Simulation summary

## W2Sn2TeS7 in P1
HSE06 hybrid DFT results
remark: doubtful: it includes the strain energy of another functional's geometry
energy of mixing from WSnTe4 and WSnS4 in the Cm structure: -7.463 meV/atom

## W2Sn2Te3S5 in P1
optB88-vdW results
remark: doubtful: the cell and its end members may not have kept one structure
energy of mixing from WSnTe4 and WSnS4 in the Cm structure: -3.838 meV/atom